r2SCAN predicts that an O atom (bonded to 3 In and 1 Ga; 3.59 Å from the defect) at interstitial H (charge +1; as a hydroxyl; nearest metals Zn at 2.4 Å, In at 2.7 Å, Zn at 2.9 Å, Ga at 3.0 Å and Zn at 3.0 Å) in amorphous InGaZnO4 quenched at 3 K/ps (remark: not checked against measurements; a learned potential made the glass; includes a lasting rearrangement of the glass; without the cell's charged background, about 0.2 eV higher per unit of positive charge; with the core hole its sign may differ) has an O 1s BE shift (initial state only) vs. mean O BE of the defect-free film of 0.70 eV and a defect-induced initial-state shift in the O 1s binding energy of the same atom of 0.28 eV.